{"compound": "Mg6 cluster adsorbed on clean GaAs(110)", "system": "lowest-lying isomer found, unreacted with the support", "method": "r2SCAN+rVV10", "remark": "this method missed its lab check; a larger cell may hold a lower, longer shape; the flat form isn't level", "energy required to break up into separate 4- and 2-atom clusters on the surface [eV]": 0.92}